DFT results

orthorhombic Fr₂TeS₂ (Cmc2₁) by PET-MAD-S 1.6 (machine-learned potential) -> bulk modulus 13 GPa
Sc4PdCu2Ga (R-3m) by PET-OMat-S (machine-learned potential) -> bulk modulus 90 GPa
monoclinic ordered Cd₀.₆Zn₀.₄Te (Cm) by GGA-PBEsol -> bulk modulus 44 GPa
CuAuAl2Se4 (I-4) by r²SCAN -> bulk modulus 70 GPa
monoclinic FeAs₄ (C2/m) by SevenNet-l3i5 (machine-learned potential) -> bulk modulus 124 GPa
trigonal TiTaW (P3m1) by GGA-PBEsol -> bulk modulus 206 GPa
tetragonal LaUAs₂ (P4/mmm) by GGA-PBEsol -> bulk modulus 83 GPa
orthorhombic Co₂CuAgAl₄ (C222) by r²SCAN -> bulk modulus 156 GPa
orthorhombic Be₂Zn₂CdSSe₄ (Imm2) by PET-OMat-S (machine-learned potential) -> bulk modulus 60 GPa
tetragonal Sc₂GeO₅ (I4₁/amd) by GGA-PBEsol -> bulk modulus 160 GPa
tetragonal Pt₂AgZn₂ (P4/mbm) by GGA-PBEsol -> bulk modulus 167 GPa
tetragonal Mn₃SiC (I4/mcm) by MACE-MPA-0 (machine-learned potential) -> bulk modulus 178 GPa